DFT results

Within r²SCAN+rVV10, the NbOI2-type NbOBr2 monolayer (optimized after seeding polar displacements) (remark: not checked against measurements) is found to have a shortest Nb–O interatomic distance for Nb with 6 neighbours of 1.82 Å, a longest Nb–O bond distance at the 6-coordinate Nb site of 2.05 Å, a shortest Nb–Br interatomic distance for Nb with 6 neighbours of 2.59 Å and a longest Nb–Br bond distance at the 6-coordinate Nb site of 2.68 Å.